InGaZnO₄ in a low-density amorphous state at 5.24 g/cm³, Ga atom (bonded to 4 O; 3.98 Å from the defect) at interstitial H (charge -1; as H on metal; nearest metals In at 1.8 Å, Zn at 2.0 Å, Zn at 2.4 Å, Zn at 2.5 Å and In at 3.2 Å); r²SCAN (remark: not checked against measurements; a learned potential made the glass; usually not the lowest form at this charge; without the cell's charged background, about 0.2 eV higher per unit of positive charge; with the core hole its sign may differ); initial-state Ga 1s core-level shift (CLS) from the mean Ga binding energy in the defect-free film -0.03 eV; initial-state chemical shift of the Ga 1s XPS binding energy from the same atom's defect-free value -0.22 eV
amorphous Ga₂O₃, Ga atom (bonded to 4 O; 2.98 Å from the defect) at interstitial H (charge -1; as a hydroxyl; nearest metals Ga at 2.6 Å, Ga at 2.6 Å, Ga at 2.8 Å, Ga at 2.8 Å and Ga at 2.9 Å); r²SCAN (remark: not checked against measurements; a learned potential made the glass; metals trap two of the electrons, and in HSE06 such forms are almost never as stable as charge +1; without the cell's charged background, about 0.2 eV higher per unit of positive charge; with the core hole its sign may differ); initial-state Ga 1s core-level shift (CLS) from the mean Ga binding energy in the defect-free film -0.21 eV; initial-state chemical shift of the Ga 1s XPS binding energy from the same atom's defect-free value 0.15 eV